First-principles data

We ran r2SCAN on H_i near Al₂O₃/As-terminated GaAs(001) (Al₂O₃/GaAs(001) interface 2, lower As-terminated GaAs face, 1.0 Å away on the GaAs side, coordinated by 1 As (q = +1) or 1 As (q = -1)) (remark: one site in one model; a metastable level in HSE06; the same calculation in HSE06 missed its lab check) and found that its (+1/0) charge transition level above the VBM of GaAs is 0.74 eV and its (0/-1) charge transition level above the VBM of GaAs is 0.41 eV. When a gallium vacancy near the interface of HfO₂ with the (110) surface of GaAs (1.1 Å from interface 2 toward the GaAs bulk, bottom (110) GaAs/HfO₂ boundary, bonds to 3 As + 1 O) is calculated with TASK (remark: one site in one model; a metastable level in HSE06; includes a wider rearrangement of the stack; not converged with the cell's size; the same calculation in HSE06 missed its lab check), the (-2/-3) charge transition level above the VBM of GaAs is 0.15 eV.